DFT results

Calculations on Mg3Pb4S7 [R-3m] (+2.25% uniaxial strain along [0001]) with PET-MAD-S 1.6 (machine-learned potential) yield a softest optical mode frequency at q = 0 (negative if unstable) of 29.33 cm⁻¹. With r²SCAN+SOC, we obtain for V3W2 [Fmmm, orthorhombic] a near-Fermi-level density of states (DOS, window half-width ≈ 0.4 eV) of 1.033 states/eV per atom. With HISS+SOC, we obtain for CsKOsO4 [I-4] a softest optical mode frequency at q = 0 (negative if unstable) of 58.12 cm⁻¹. Calculations on YIrAl [P-62m, hexagonal] with HSEsol yield an average volume per atom of 18.6 Å3/atom. With MACE-MPA-0 (machine-learned potential), we obtain for BiSb3Ge2O10 [P1, triclinic] a formation enthalpy of -1.58 eV per atom. With PET-OMat-S (machine-learned potential), we obtain for Ti3Mo2Co [P4/mmm] a formation enthalpy of -0.17 eV per atom. Calculations on CsAcSe2 [P63/mmc, hexagonal] (under biaxial strain of +1.6% in the (11-20) plane, other dimensions fixed) with HSE yield a calculated band gap of 3.32 eV. Calculations on K2CdBrCl3 [Cm, monoclinic] with r²SCAN yield a formation enthalpy of -1.82 eV per atom. With HSE, we obtain for In2Ga4NP4As [P1, triclinic] (under biaxial strain of +1% in the (100) plane, other dimensions fixed) a softest optical mode frequency at q = 0 (negative if unstable) of 71.55 cm⁻¹. With r²SCAN+SOC, we obtain for Co2GaGe [Fm-3m, cubic] a magnetic moment per atom of 0.36 Bohr magnetons per atom. With PET-OMAD-S (machine-learned potential), we obtain for MoZn2Al [P4/mmm] a B0 of 142 GPa. Calculations on V2CO [I41/amd] with HSE yield a formation enthalpy of -1.13 eV per atom.